First-principles data

Task: estimate the HSE06 on r2SCAN+rVV10 geometries result for a free-standing (112) slab of tetragonal (P42/nmc) HfO2 with 8 cation layers (indexed on a 3.6 × 3.6 × 5.2 Å cell, with 1 × (O replaced by NH) on each face per 36 Å² cell) (remark: this method missed its lab check; it may have no barrier to the lower form; sensitive to the arrangement of H; only metastable; the k-mesh can miss a band edge).
Answer: ionization energy from the bulk VBM averaged over both surfaces 8.03 eV

Q: What does HSE06 on r2SCAN+rVV10 geometries give for a free-standing (112) slab of tetragonal (P42/nmc) Hf0.5Zr0.5O2 with 8 cation layers (indexed on a 3.6 × 3.6 × 5.2 Å cell, Hf and Zr in alternate planes, with 3 × (O replaced by NH) on each face per 37 Å² cell) (remark: this method missed its lab check; sensitive to the arrangement of H; the k-mesh can miss a band edge)?
A: The ionization energy from the bulk VBM averaged over both surfaces is 6.16 eV.

Q: What does HSE06 on r2SCAN+rVV10 geometries give for a vacuum-separated ZrO2 (011) slab containing 8 cation planes and constructed from the non-centrosymmetric orthorhombic structure (space group Pca2_1) (polar axis c, at -1.5% biaxial strain, with 1 × (OH⁻ added on the positive face and H⁺ added on the negative face) per 37 Å² cell) (remark: this method missed its lab check; sensitive to the arrangement of H; the k-mesh can miss a band edge)?
A: The depth of the bulk valence band maximum below the vacuum level of the positive polar face is 8.01 eV and the E_vac − E_VBM(bulk) at the negative polar surface is 6.96 eV.